DFT results

r2SCAN meta-GGA run on cubic ordered ZnSe0.25S0.75 (P-43m, No. 215), oxygen incorporated on the sulfur sublattice (O_S), alloy with ordered site occupancies finished: Bader charge on O for defect charge state q = 0 = -1.26 e